formula & case & theory & remark & result \\
\hline
aqueous [Cd(C2H3N3)(H2O)5]²⁺ & octahedral, singlet, ligand bound by 1 ring N, protonated at ring N; ligand, in any protonation state: 1,2,4-triazole & B3LYP-D4/C-PCM with no outer waters & - & O-H bond length of the most positive H 0.971 Å; zero-point energy 474.9 kJ/mol; coordination number of Cd 6 \\
[NbO$_2$(OH)$_3$]²⁻(aq) & distorted trigonal bipyramidal, singlet & B3LYP-D4/C-PCM with no outer waters & - & O-H bond length of the most positive H 0.968 Å; zero-point energy 111.9 kJ/mol; coordination number of Nb 5 \\
aqueous [Fe(C6H4O2)(H2O)4]⁺ & octahedral, sextet, ligand bound by 2 phenolic O; ligand, in any protonation state: catecholate & B3LYP-D4/C-PCM with no outer waters & a ligand is largely a radical, so the oxidation state is only formal & O-H bond length of the most positive H 0.971 Å; zero-point energy 481.6 kJ/mol; coordination number of Fe 6 \\
[Cu(HO$_2$)(OH)(H$_2$O)$_3$] dissolved in water & square pyramidal, doublet, ligand bound by 1 O, protonated at O; ligand, in any protonation state: peroxide & B3LYP-D4/C-PCM with no outer waters & - & O-H bond length of the most positive H 0.972 Å; zero-point energy 266.8 kJ/mol; coordination number of Cu 5 \\
[Ta(C$_6$H$_6$O$_7$)(OH)$_3$(H$_2$O)] dissolved in water & distorted octahedral, singlet, ligand bound by 1 alcohol O and 1 carboxyl O, protonated at carboxyl O ×2; ligand, in any protonation state: citrate & B3LYP-D4/C-PCM with no outer waters & - & O-H bond length of the most positive H 0.970 Å; zero-point energy 510.4 kJ/mol; coordination number of Ta 6 \\
dication [Fe(NH$_3$)(OH)(H$_2$O)$_4$]²⁺ in water & octahedrally coordinated, sextet spin state & B3LYP-D4/C-PCM with no outer waters & - & O-H bond length of the most positive H 0.972 Å; zero-point energy 391.5 kJ/mol; coordination number of Fe 6 \\
dication [Ce(C$_3$H$_3$O$_4$)(H$_2$O)$_7$]²⁺ in water & capped square antiprismatic, doublet, ligand bound by 2 carboxyl O, protonated at carboxyl O; ligand, in any protonation state: malonate & B3LYP-D4/C-PCM with no outer waters & - & O-H bond length of the most positive H 0.971 Å; zero-point energy 609.3 kJ/mol; coordination number of Ce 9 \\
[Cu(C$_6$H$_4$NO$_2$)(H$_2$O)] dissolved in water & distorted T-shaped, singlet, ligand bound by 1 carboxyl O and 1 ring N; ligand, in any protonation state: picolinate & B3LYP-D4/C-PCM with no outer waters & a structure keeps a stray imaginary mode & O-H bond length of the most positive H 0.972 Å; zero-point energy 307.8 kJ/mol; coordination number of Cu 3 \\
aqueous [Ru(CH2N5)(H2O)5]⁺ & octahedral, singlet, ligand bound by 1 ring N; ligand, in any protonation state: 5-aminotetrazolate & B3LYP-D4/C-PCM with no outer waters & - & O-H bond length of the most positive H 0.972 Å; zero-point energy 473.8 kJ/mol; coordination number of Ru 6 \\
[CrF(OH)$_3$(H$_2$O)$_2$]⁻(aq) & six-coordinate octahedral, total spin 3/2 & B3LYP-D4/C-PCM with no outer waters & - & O-H bond length of the most positive H 0.971 Å; zero-point energy 233.7 kJ/mol; coordination number of Cr 6 \\
[Hf(C$_3$H$_6$NO$_2$)(OH)$_3$(H$_2$O)] dissolved in water & distorted octahedral, singlet, ligand bound by 1 amine N and 1 carboxyl O; ligand, in any protonation state: L-alaninate & B3LYP-D4/C-PCM with no outer waters & - & O-H bond length of the most positive H 0.971 Å; zero-point energy 413.0 kJ/mol; coordination number of Hf 6 \\
[Co(C$_2$H$_7$NO)(OH)(H$_2$O)$_3$]⁺ in aqueous solution & octahedral, quartet, ligand bound by 1 alcohol OH and 1 amine N, protonated at coordinated alcohol O; ligand, in any protonation state: ethanolamine & B3LYP-D4/C-PCM with no outer waters & - & O-H bond length of the most positive H 0.971 Å; zero-point energy 487.9 kJ/mol; coordination number of Co 6 \\
[Cu(C$_2$F$_3$O$_2$)(H$_2$O)$_3$] dissolved in water & distorted tetrahedral, singlet, ligand bound by 1 carboxyl O; ligand, in any protonation state: trifluoroacetate & B3LYP-D4/C-PCM with no outer waters & - & O-H bond length of the most positive H 0.971 Å; zero-point energy 259.4 kJ/mol; coordination number of Cu 4 \\
aqueous [ZrCl5(H2O)]⁻ & octahedral, singlet & B3LYP-D4/C-PCM with no outer waters & - & O-H bond length of the most positive H 0.972 Å; zero-point energy 76.7 kJ/mol; coordination number of Zr 6 \\
[Si(H$_2$SiO$_4$)(OH)$_3$]⁻(aq) & tetrahedral, singlet, ligand bound by 1 O, protonated at O ×2; ligand, in any protonation state: silicate & B3LYP-D4/C-PCM with no outer waters & - & O-H bond length of the most positive H 0.969 Å; zero-point energy 209.2 kJ/mol; coordination number of Si 4 \\
aqueous [Ni(C2H4NO2)(OH)(H2O)3] & octahedral, triplet, ligand bound by 1 amine N and 1 carboxyl O; ligand, in any protonation state: glycinate & B3LYP-D4/C-PCM with no outer waters & - & O-H bond length of the most positive H 0.971 Å; zero-point energy 409.6 kJ/mol; coordination number of Ni 6 \\